First-principles data

HSE06-D3(BJ)//r2SCAN+rVV10 gives the etch step F2(g) → F (on a further Si and a further Si) + F (on a further Si), with the surface's Si-Si parted (the first reaction of F2 near the C-Si back bond of (*Si)CF3; once the site has reacted with 2 F2; C in place of the reacting Si atom) on (2×1)-reconstructed Si(100) surface with each dimer atom capped by a single F (A_cell = 1.18 nm²) (remark: r2SCAN+rVV10 missed its lab check on barriers; another bond may react more easily; the saddle may be that of another motion) an E(TS) − E(adsorbed reactants) of 0.12 eV, a transition state energy ETS referenced to the free reactants of 0.07 eV, an Ea (reverse) of 5.42 eV and an effective barrier (largest energy rise from an earlier to a later state along the pathway) of 0.12 eV.
r2SCAN molecular dynamics gives one impact of a neutral 25 eV F atom on bare Ru(0001) surface (normal incidence, aimed 0.1 Å from the topmost Ru atom, impact parameters 0.10 Å to top-layer Ru and 1.48 Å to Ru lying 2.0 Å below the top, slab temperature 0 K) (remark: one trajectory, not a mean) a kinetic energy of the atoms remaining in or on the target in the last MD frame (132 fs) of 5.39 eV, a ΔE_pot at end of run (132 fs) of 7.96 eV and an energy lost to the surrounding solid (modeled as damping) by the end of the simulation at 132 fs of 0.50 eV.
r2SCAN on HSE06 geometries predicts that the O-O pair (Oᵢ–Oᵢ) in α-Al₂O₃ (charge -1, spin 1/2, about C1 symmetry, nucleus: Al with 7 O at 1.89 to 2.17 Å, 1.91 Å from the atom with the most spin) (remark: this charge is never the stable one; the isotropic part lacks core polarization) has an isotropic ²⁷Al HFCC of -33.3 MHz and a ²⁷Al dipolar hyperfine coupling b (A∥ = a_iso + 2b) of 0.79 MHz.
a mean-field microkinetic model on rev-vdW-DF2 (worse than guessing on published processes) predicts that thermal ALD of NiSi on Ni/Si-terminated NiSi(111) from Ni(dmap)2, then SiH4, then H2 (doses: 10 Pa for 2 s then 100 Pa for 10 s then 100 Pa for 10 s, with 5 s purges, dmap: 1-dimethylamino-2-propoxide) (remark: this model missed its lab check; the precursor already loosens a ligand as it lands; the model has no sink for the precursor's carbon, so any that stays limits growth; saturation is unsure, as dense layers rebuild the surface; self-limited growth, with solid C favoured; not yet steady) has a net per-cycle Ni growth at 200 °C of 0.25 atoms/nm² and a net per-cycle Si growth at 200 °C of 0.30 atoms/nm².